Compound, Space group, System, Method, Remark, Result
MgZn3O4, P3m1, -1.5% biaxial strain in the (10-10) plane, SevenNet-0+D3(BJ) (machine-learned potential), -, "energy relative to the unstrained cell 2.847 meV/atom; mean in-plane stress, positive in tension -2.500 GPa"
ordered Na₀.₅Li₀.₅C, "C2/c, #15", +1.5% biaxial strain in the (001) plane, PBE, -, "energy relative to the unstrained cell 1.042 meV/atom; mean in-plane stress, positive in tension 0.840 GPa"
Ga₂AlP₃, "P3m1, #156", "+2% uniaxial strain along [0001], other dimensions held", LDA, -, "energy relative to the unstrained cell 4.242 meV/atom; uniaxial stress, positive in tension 3.444 GPa"
W₂TeO₉, "Cmmm, #65", -3.6% uniaxial strain along [001], PBEsol, -, "energy relative to the unstrained cell 39.56 meV/atom; uniaxial stress, positive in tension -24.69 GPa"
B6P5N, Cm, +3% shear strain between [100] and [010], PET-OMAD-S+D3(BJ) (machine-learned potential), -, energy relative to the unstrained cell 4.859 meV/atom; shear stress 5.030 GPa
CuInSSe, I212121, "-4.5% biaxial strain in the (001) plane, other dimensions held", MACE-MPA-0 (machine-learned potential), -, "energy relative to the unstrained cell 41.99 meV/atom; mean in-plane stress, positive in tension -7.018 GPa"
In5P3Sb2, Cm, +1.2% biaxial strain in the (001) plane, MACE-MPA-0 (machine-learned potential), -, "energy relative to the unstrained cell 1.959 meV/atom; mean in-plane stress, positive in tension 0.861 GPa"
GeSb₂STe₃, -, "2D slab, +1.6% uniaxial strain along a shortest lattice vector, other dimensions held", MACE-MPA-0 (machine-learned potential), -, "energy relative to the unstrained cell 1.223 meV/atom; uniaxial stress, positive in tension 1.099 N/m"
Hf4Zr3C3N4, I4mm, +1% uniaxial strain along [100], PET-MAD-S 1.6 (machine-learned potential), -, "energy relative to the unstrained cell 1.202 meV/atom; uniaxial stress, positive in tension 3.216 GPa"
K2AgBi, Cmcm, +0.75% uniaxial strain along [100], PET-OMAD-S (machine-learned potential), -, "energy relative to the unstrained cell 0.198 meV/atom; uniaxial stress, positive in tension 0.239 GPa"
SrAg₄PbO₄, "C2, #5", -1.5% biaxial strain in the (010) plane, PBE, -, "energy relative to the unstrained cell 1.865 meV/atom; mean in-plane stress, positive in tension -1.032 GPa"
Li₄Nb₃Mn₃Te₂O₁₆, "Cm, #8", -1.2% uniaxial strain along [010], PET-OMat-S (machine-learned potential), not the ground state, "energy relative to the unstrained cell 0.795 meV/atom; uniaxial stress, positive in tension -1.666 GPa"